| Crystal | Space group | System | Method | WF [eV] | lab value |
|---|---|---|---|---|---|
| chromium disilicide (CrSi2) | I4/mmm | (1 0 1) facet, non-spin-polarized | DFT (PBE) | 4.92 | CrSi2 (P6222): work function = 3.7 eV |
| MgLaSi(1 0 0) | Pnma | - | r2SCAN meta-GGA | 2.09 | - |
| ThYH4(1 1 2) | P4/mmm | - | r2SCAN+rVV10 | 2.37 | - |
| RhTi2(1 0 3) | I4/mmm | - | DFT (PBE) | 4.28 | - |
| RhCeGe(1 0 1) | Pnma | - | r2SCAN meta-GGA | 2.34 | - |
| IrRuLa2(1 0 1) | I4/mmm | - | r2SCAN+rVV10 | 2.97 | - |
| HfAs2 | Pnma | (101) surface | r2SCAN meta-GGA | 4.13 | - |
| Ca5Sb3(0001) | P63/mcm | - | DFT (PBE) | 2.47 | - |
| LaSb2 | I4/mmm | (112) surface | r2SCAN+rVV10 | 3.52 | - |
| BaPtGe3 | I4mm | (100) surface | DFT (PBE) | 3.64 | - |
| Ga4Pt3Li2Cs2(0001) | P-3m1 | - | DFT (PBE) | 2.05 | - |
| AgPt2Cs(0001) | R-3m | - | r2SCAN meta-GGA | 1.21 | - |
| PdYGe2(1 0 5) | Immm | - | r2SCAN meta-GGA | 4.05 | - |
| Rh2SrP2(1 0 3) | I4/mmm | - | DFT (PBE) | 3.92 | - |
| VPS(1 0 3) | Immm | - | DFT (PBE) | 4.68 | - |
| SnPt5P(0 0 1) | P4/mmm | - | r2SCAN meta-GGA | 5.67 | - |